Compound & Symmetry & Theory & Remark & Result \\
\hline
BaAg$_{2}$SnSeS$_{3}$ & No. 1 & r²SCAN+rVV10 and r²SCAN & signs depend on the cell's orientation & piezoelectric charge coefficient d31 2.6 pC/N; piezoelectric charge coefficient d32 -1.1 pC/N; piezoelectric charge coefficient d33 -1.4 pC/N; piezoelectric charge coefficient d34 -0.7 pC/N; piezoelectric charge coefficient d35 -7.1 pC/N; piezoelectric charge coefficient d36 6.0 pC/N \\
CrZrNbO$_{6}$ & No. 102 & r²SCAN+U and HSE06 & - & electronic contribution to the dielectric constant 5.04; ionic dielectric constant 27.0; refractive index (RI) 2.24; birefringence 0.135; sub-gap reflectivity R 0.147; electronic part of the polarisability (α$_{el}$) 14.2 Å³ per formula unit \\